Crystal & Symmetry & System & Functional & Remark & Result & expt. \\
\hline
gaseous Y(iPr)Cl2 & - & - & PBE0-D3(BJ) & - & d_Y-C (central atom-ligand bond) 2.266 angstrom; d_Y-Cl (central atom-ligand bond) 2.460 angstrom; intrinsic atomic orbital partial charge on the central yttrium 1.22 e; net Bader charge on the Y center 2.05 e & - \\
monoclinic HfO2 & P2_1/c & interstitial nitrogen adjacent to interstitial nitrogen, charge +2, on the O site with 3 Hf at 2.04 to 2.14 Å, atom: Hf with 7 O at 2.00 to 2.24 Å and 2 N at 2.74 to 2.82 Å, 2.7 Å from the defect & r²SCAN ΔSCF & such values missed their lab check, which had only other elements; the frozen core may make Hf's shifts 10 to 20% too large & Hf 4f core-level shift (CLS) referenced to the ideal bulk crystal 0.66 eV; initial-state contribution to the Hf 4f core-level shift relative to the perfect crystal 0.68 eV; core-hole screening component of the hafnium 4f XPS chemical shift vs. the defect-free crystal -0.02 eV & - \\
gas-phase dissociation BCl(NMe2)2 → B(NMe2)2 + Cl & - & - & PBE0-D3(BJ)//ωB97X-D3(BJ) & not checked against measurements & ΔE_diss(0 K) 5.13 eV & - \\
heavily Bi-doped 4H-SiC (P6_3mc) with 2.08% substitution on the C sublattice (1.0×10²¹ cm⁻³) & - & neutral impurity under periodic boundary conditions, hexagonal-layer site surrounded by 4 Si, site-symmetry group 3m, cell held at the undoped r2SCAN lattice, without spin-orbit coupling & r2SCAN meta-GGA & not checked against measurements; another form is close in energy, and other methods may prefer it & ε_F − ε_c for rigid undoped-host bands at matched electron concentration 0.331 eV; DOS at the Fermi level in the rigid-band approximation (undoped host, same electron density) 6.6e+21 per eV per cm³ & - \\
clean Mo(110) & - & etch step CHF3(g) → CHF2 (on 3 Mo) + F (on 3 Mo) (CHF3 breaking its C-F bond), 1.12 nm² supercell & transition-state theory on RPBE//r²SCAN+rVV10 & not checked against measurements & lg(r/s⁻¹) per free surface site at 25 °C, starting from the gas at a pressure of 1 Torr -18.1; lg(r/s⁻¹) per free surface site at 250 °C, starting from the gas at a pressure of 1 Torr -8.9; lg(r/s⁻¹) per free surface site at 600 °C, starting from the gas at a pressure of 1 Torr -3.8 & - \\
P21/c-phase HfO2 with 3.12% of cation sites Y, 3.12% of cation sites Gd and 1.56% of O sites vacant to compensate charge & - & zero external stress, random alloy modelled by one Hf30YGdO63 SQS & HSE06 hybrid DFT & not checked against measurements & direction-averaged optical permittivity 4.22 & - \\
GaP & - & substitutional titanium impurity at the gallium site, minimum-energy configuration at every charge state & HSE06 hybrid DFT & not checked against measurements & trap level E_t − E_v (0/-1) 1.54 eV; linear pressure coefficient of ε(0/-1) − E_VBM 6 meV/GPa; pressure derivative of the (0/-1) level depth below the conduction-band minimum -26 meV/GPa & GaP (F-43m): defect level below the conduction band = 0.5 eV (for Ti, acceptor, substitutional, DLTS and DLOS) \\
reaction WF2Cl3(g) + e⁻ → WFCl3⁺(g) + F⁻(g) + e⁻ & - & - & r²SCAN-D4//ωB97X-D3(BJ) & not checked against measurements & thermochemical threshold at 0 K 9.53 eV & - \\
pair of neutral Ca and Zn atoms in vacuum & - & lowest electronic state obtained, classical binary collision, repulsive part of the potential only, energy in the centre-of-mass frame & scalar-relativistic LDA & not checked against measurements & momentum-transfer cross section at 100 eV 3.43 Å²; momentum-transfer cross section at 300 eV 1.99 Å²; momentum-transfer cross section at 1000 eV 1.03 Å²; momentum-transfer cross section at 3000 eV 0.517 Å² & - \\
SiHF3* → SiHF2* + F* on W(110) & - & - & RPBE//rev-vdW-DF2 & not checked against measurements & reaction energy with each species adsorbed separately -0.87 eV & - \\
SiHMe3 adsorbed on bare RuAl(110) & - & intact molecule, surface coverage 1.00 nm^-2 & rev-vdW-DF2 & the same calculation in r2SCAN+rVV10 missed its lab check; at best metastable, as a reacted form is lower in r2SCAN+rVV10 & E_slab+ads − E_slab − E_ads,free -0.57 eV & - \\
m-ZrO2 & - & interstitial hydrogen adjacent to the oxygen self-interstitial, minimum-energy configuration at every charge state & HSE06 hybrid DFT & not checked against measurements & hydrostatic strain-induced shift in formation energy for charge state q = +1 at ΔV/V = -1.5%, with E_F at the valence band maximum 56 meV; hydrostatic strain-induced shift in formation energy for charge state q = +1 at ΔV/V = +1.5%, with E_F at the valence band maximum -78 meV; strain-induced shift in formation energy under -2% in-plane biaxial strain on (001), q = +1, E_F = E_VBM 103 meV; strain-induced shift in formation energy under +2% in-plane biaxial strain on (001), q = +1, E_F = E_VBM -95 meV; ΔE_f (q = +1, E_F = E_VBM) at -1% strain under uniaxial stress along [100] -28 meV; ΔE_f (q = +1, E_F = E_VBM) at +1% strain under uniaxial stress along [100] 24 meV & - \\
polar orthorhombic (Pca21) ZrO2 with Ce on 12.5% of the cation sites & - & stress-free, one quasi-random Zr28Ce4O64 cell, single domain, axis 1 the long one and 3 along the polarization as counted from fluorite & DFT (PBEsol) & not checked against measurements & elastic stiffness coefficient c44 (Voigt notation) 76 GPa; elastic stiffness coefficient c55 (Voigt notation) 73 GPa; elastic stiffness coefficient c66 (Voigt notation) 105 GPa & - \\
β-Ga2O3 & C2/m & Y on Ga's site, on the 4i site with 6 O neighbours at a mean 2.00 Å & HSE06 hybrid DFT & this charge state isn't settled & d_min(Y–O), q = +1 2.13 angstrom; Y off-site displacement, q = +1 0.18 angstrom; d_min(Y–O), q = 0 2.14 angstrom; Y off-site displacement, q = 0 0.14 angstrom & - \\
gas-phase oxidative addition Ru(cod)(CO)2 + H2 → RuH2(cod)(CO)2 & - & cod: 1,5-cyclooctadiene & ωB97X-D3(BJ) & - & change in entropy from reactants to products at 298 K and 1 bar -130.2 J/(mol K); zero-point vibrational energy contribution to the heat of reaction 20.9 kJ/mol & - \\
WC & P-6m2 & Cl randomly substituted for C, C-site fraction 24%, overall site fraction 11.8/100 & DFT (PBEsol) & - & root-mean-square displacement of atoms from their ideal lattice positions 0.17 angstrom; largest principal strain against the perfect crystal at equal volume (in any cell, uncertain by up to 2 points) 1.2 % & - \\
ZnO & - & orientationally averaged & HSE06 (partly with r²SCAN force constants) + Boltzmann transport (3- and 4-phonon and isotope scattering) & not checked against measurements & k_L (T = 200 K) 94.1 W/m·K; k_L (T = 300 K) 54.1 W/m·K; k_L (T = 400 K) 37.0 W/m·K; k_L (T = 600 K) 21.9 W/m·K & thermal conductivity = 0.54 W/(cm K) (wurtzite, approximate value) \\
Al–acac cleavage in Al(CH3CH(CH2)CH3)2(acac)* yielding Al(CH3CH(CH2)CH3)2* + acac* on the Al/Co-terminated CoAl(110) slab & - & acac: acetylacetonate & rev-vdW-DF2 & this method missed its lab check; the program warned about an electronic state; DFT didn't follow the whole path & activation energy from the adsorbed reactant 0.93 eV; apparent activation barrier, referenced to the gas-phase reactant -1.14 eV & - \\
a-In–Ga–Zn–O with cation ratio In:Ga:Zn = 10:1:1 & - & O atom (bonded to 3 In; to 4 In without the defect; 3.34 Å from the defect) at interstitial H (charge -1; as H on metal; nearest metals In at 1.8 Å, In at 1.8 Å, In at 3.2 Å, In at 3.3 Å and In at 3.5 Å) & LAK on r²SCAN geometries & such values missed their lab check; a learned potential made the glass; usually not the lowest form at this charge; includes a lasting rearrangement of the glass & electric quadrupole coupling constant C_Q of the O-17 nucleus 3.20 MHz & - \\
gas-phase ion-pair formation e⁻ + TeH(SMe) → Te(SMe)⁺ + H⁻ + e⁻ & - & - & CCSD(T)//ωB97X-D3(BJ) & not checked against measurements; a ground state's spin is unsure & thermochemical threshold at 0 K 10.02 eV & - \\
aqueous cleavage of the Si-Si bond of Si(OH)-Si at a corner of a ten-atom cage cut from silicon and capped with H, as on a (111) face (a cluster model of silicon) by HF & - & 1 M etchant, 3 more waters treated explicitly, associative channel & PBE0-D3(BJ)/SMD//B3LYP-D4 & this method missed its lab check; in ωB97M-V/SMD it lies below a neighboring minimum, so is no barrier from that side & relative Gibbs free energy of TS1 (Si-F bond forming and 2 H transfers, 25 °C, separated reactants set to zero) 61.7 kJ/mol & - \\
Ta & Im-3m & interstitial O, most stable site, O next to 6 Ta, O taken from O2 gas & r²SCAN+rVV10 on rescaled r²SCAN geometries & the same calculation in r2SCAN missed its lab check on heats of solution & solution energy without ZPE correction -4.29 eV; solution energy including r2SCAN zero-point energy -4.26 eV & - \\
HfSiO4 & I41/amd & F on O's site next to interstitial H, charge 0, C1 symmetry, local vibrational mode: the 2nd highest of 4, a bend or wag of H across its bond to Si & RPBE at r²SCAN's lattice & - & vibrational wavenumber in the harmonic approximation using a cell with 96 sites and a single k point 1350 cm^-1 & - \\
Rh(111) with 6.0×10¹⁴ cm⁻² Cl adsorbed on the terrace & - & etch step *RhCl + *Cl → RhCl2(g) (the Rh is an adatom, and takes Cl from the terrace), 0.99 nm² supercell & RPBE//r²SCAN+rVV10 & not checked against measurements; another form of the site takes a further ligand with no barrier; its electronic state is in doubt; r2SCAN+rVV10's magnetism here may be an artefact & ΔE_reaction (product adsorbed, most stable form found) -0.62 eV & - \\